When the gas-phase dissociation (CH2SiH2)2 → C2H7Si2 (SMILES [CH]1[SiH2]C[SiH2]1) + H (parent molecule: 1,3-disilacyclobutane) is calculated with r2SCAN-D4//ωB97X-D3(BJ) (remark: not checked against measurements), the dissociation energy at 0 K is 3.99 eV.